| crystal | space group | system | theory | remark | result |
|---|---|---|---|---|---|
| Ge₃LaRh | I4mm, No. 107 | - | r2SCAN meta-GGA | - | electronic DOS in a window of about ±0.2 eV centered on the Fermi energy 0.313 states/eV per atom |
| ordered Ge₀.₂Si₀.₈C | P3m1, No. 156 | +0.5% biaxial strain in the (0001) plane | PET-MAD-S 1.6+D3(BJ) (machine-learned potential) | - | elastic strain energy 0.922 meV atom⁻¹; average in-plane stress (σxx + σyy)/2 (tensile > 0) 2.756 GPa |
| PtRb₂Si₂ | P3̄m1, No. 164 | - | r2SCAN meta-GGA | - | enthalpy of formation -0.09 eV per atom |
| N₈Si₅Ti | I4̄, No. 82 | - | DFT (PBEsol) | doubtful: it includes the strain energy of another functional's geometry | enthalpy of formation -1.33 eV per atom |